[transition-state theory on r2SCAN+rVV10 (no better than guessing on published processes)] clean Cu(111) vs. SiOCH modelled as methylated a-SiO2 with 2.8 Si-CH3/nm² and 1.4 OH/nm², initial uptake of bis(ethylcyclopentadienyl)ruthenium after the inhibitor (tert-butyl)(dimethylamino)dimethylsilane (100 Pa; a full layer wherever it stays), P_prec = 10 Pa (remark: this method missed its lab check on sticking probabilities; first steps on ideal surfaces, not a film's selectivity; one patch of a glass that a learned potential made; the slab may have a lower form; this approach missed its lab check on selectivity; uptake on Cu(111) may be too high; uptake on SiOCH may be too high): log10 of the Cu(111)/SiOCH uptake rate ratio at 250 °C = 20.6, log10 of the Cu(111)/SiOCH uptake rate ratio at 350 °C = 16.8